{"formula": "RuRhCoAl", "sg": "P3m1", "case": "(11-20) surface, 5.4 Å film", "xc": "DFT-HSE06", "calculated band gap Eg [eV]": 0.00}